Calculated properties

The Mg-Zn pair (Mg_{Al}–Zn_{Al}) in corundum (alumina) (charge -1, spin 1/2, about C1 symmetry, nucleus: Mg with 6 O at 1.93 to 2.09 Å, part of the defect, 1.98 Å from the atom with the most spin) was studied in HSE06 hybrid DFT (remark: HSE06, which gave the structure, may spread the hole too far; the isotropic part lacks core polarization), where its magnesium-25 hyperfine interaction along the principal axis of weakest coupling equals 1.47 MHz, its ²⁵Mg HFC principal component A_ii (middle in magnitude) equals 2.61 MHz and its ²⁵Mg principal hyperfine coupling constant of largest magnitude equals 2.65 MHz.